Calculated properties

DFT (r2SCAN) run on Pt3In8Ga (space group Pm-3m) finished: wavelength (dip in reflectance) = 650 nm, reflectance (dip in reflectance) = 57 %
DFT (r2SCAN) run on Y2NiSb2 (space group P63/mmc) finished: wavelength (dip in reflectance) = 740 nm, reflectance (dip in reflectance) = 37 %